Computed values

When Nb3As2 (P4/m) is calculated with r²SCAN, the unscreened plasma energy of free electrons is 2.78 eV, the least unscreened plasma energy over polarisations is 2.48 eV, the lowest plasmon is 20.71 eV, the plasmonic quality −ε1/ε2 at 633 nm is 0.00, the sunlight absorbed by an opaque piece is 42 % and the daylight through a 10 nm film is 23 %.

When La2IrAgAl (P21/m) is calculated with r²SCAN, the unscreened plasma energy of free electrons is 2.84 eV, the least unscreened plasma energy over polarisations is 2.43 eV, the lowest plasmon is 12.61 eV, the plasmonic quality −ε1/ε2 at 633 nm is 0.13, the sunlight absorbed by an opaque piece is 42 % and the daylight through a 10 nm film is 28 %.

We ran r²SCAN on YHfRh (Pnma) and found that its unscreened plasma energy of free electrons is 2.48 eV, its least unscreened plasma energy over polarisations is 2.07 eV, its lowest plasmon is 13.63 eV, its sunlight absorbed by an opaque piece is 49 %, its daylight through a 10 nm film is 31 % and its width of hyperbolic range is 0.00 eV.

When HfIr2Si2 (I4/mmm) is calculated with r²SCAN, the unscreened plasma energy of free electrons is 5.23 eV, the least unscreened plasma energy over polarisations is 4.59 eV, the lowest plasmon is 19.65 eV, the plasmonic quality −ε1/ε2 at 633 nm is 0.04, the sunlight absorbed by an opaque piece is 45 % and the daylight through a 10 nm film is 31 %.

We ran r²SCAN on HfRuPtAl (I-4m2) and found that its unscreened plasma energy of free electrons is 4.94 eV, its least unscreened plasma energy over polarisations is 1.03 eV, its lowest plasmon is 19.33 eV, its sunlight absorbed by an opaque piece is 44 %, its daylight through a 10 nm film is 22 % and its width of hyperbolic range is 1.55 eV.

When Ir2AgSn4 (R-3m) is calculated with r²SCAN, the unscreened plasma energy of free electrons is 5.37 eV, the least unscreened plasma energy over polarisations is 2.92 eV, the lowest plasmon is 15.18 eV, the plasmonic quality −ε1/ε2 at 633 nm is 0.14, the sunlight absorbed by an opaque piece is 41 % and the daylight through a 10 nm film is 32 %.

We ran r²SCAN on MgRu5Ga6 (Immm) and found that its unscreened plasma energy of free electrons is 3.77 eV, its least unscreened plasma energy over polarisations is 2.96 eV, its lowest plasmon is 19.56 eV, its sunlight absorbed by an opaque piece is 47 %, its daylight through a 10 nm film is 27 % and its width of hyperbolic range is 0.00 eV.

When Sc4Ni2Pd (R-3m) is calculated with r²SCAN, the unscreened plasma energy of free electrons is 3.73 eV, the lowest plasmon is 12.19 eV, the plasmonic quality −ε1/ε2 at 633 nm is 0.14, the sunlight absorbed by an opaque piece is 45 %, the daylight through a 10 nm film is 38 % and the width of hyperbolic range is 0.00 eV.

When ScFe2Si2 (I4/mmm) is calculated with r²SCAN, the unscreened plasma energy of free electrons is 4.16 eV, the least unscreened plasma energy over polarisations is 3.65 eV, the lowest plasmon is 18.33 eV, the sunlight absorbed by an opaque piece is 45 %, the daylight through a 10 nm film is 30 % and the width of hyperbolic range is 0.00 eV.

We ran r²SCAN on Pd3Ga2 (I4/mmm) and found that its unscreened plasma energy of free electrons is 7.15 eV, its least unscreened plasma energy over polarisations is 5.64 eV, its lowest plasmon is 12.77 eV, its plasmonic quality −ε1/ε2 at 633 nm is 1.1, its sunlight absorbed by an opaque piece is 31 % and its daylight through a 10 nm film is 49 %.

When Sm2InGe2 (P4/mbm) is calculated with r²SCAN, the unscreened plasma energy of free electrons is 3.47 eV, the least unscreened plasma energy over polarisations is 3.18 eV, the lowest plasmon is 14.33 eV, the sunlight absorbed by an opaque piece is 45 %, the daylight through a 10 nm film is 20 % and the width of hyperbolic range is 0.00 eV.

We ran r²SCAN on Ca2Pt3AuGe4 (P-4m2) and found that its unscreened plasma energy of free electrons is 4.90 eV, its least unscreened plasma energy over polarisations is 2.59 eV, its lowest plasmon is 14.36 eV, its plasmonic quality −ε1/ε2 at 633 nm is 0.76, its sunlight absorbed by an opaque piece is 35 % and its daylight through a 10 nm film is 38 %.